First-principles data

germanium-I, (001) slab, 7.1 Å layer with hydrogen surface passivation by DFT-LDA => surface energy referenced to the bulk and molecular H₂ 0.273 J/m2
elemental silicon (#12), (110) slab, 13.9 Å layer with hydrogen surface passivation by DFT-LDA (remark: doubtful: it includes the strain energy of another functional's geometry) => surface energy referenced to the bulk and molecular H₂ -0.107 J/m2
2H-carborundum (#186), (101̄0) slab, 10.6 Å layer with hydrogen surface passivation by MACE-MPA-0+D3(BJ) (machine-learned potential) => surface energy referenced to the bulk and molecular H₂ -0.077 J/m2